Computed values

[transition-state theory on ωB97M-V//r2SCAN+rVV10] a-SiO₂ (4.1 OH/nm²), reaction [C4H10O2Si]H* + Ru(EtCp)2 → [C4H10O2Si]Ru(EtCp)* + EtCpH (Ru(EtCp)2 = bis(ethylcyclopentadienyl)ruthenium) at a full inhibitor layer of butyltrihydroxysilane (bound by Si(nBu)(OH)3 + H* → SiC4H11O2* + H2O; 2.8 per nm²), 1.45 nm² slab cell, gas phase at 10 Pa (remark: not checked against measurements; one patch of a glass that a learned potential made; the slab has a lower form; with estimated vibrations): base-10 logarithm of the per-site net rate in s⁻¹ at 150 °C, assuming no competing reactions = -19.2, base-10 logarithm of the per-site net rate in s⁻¹ at 250 °C, assuming no competing reactions = -16.1